Computed values

MgTl2Cl4 (space group C2/m), (001) surface, 15.1 Å film by vdW-DF-C09 (remark: doubtful: it includes the strain energy of another functional's geometry) -> surface energy γ 0.3 J m-2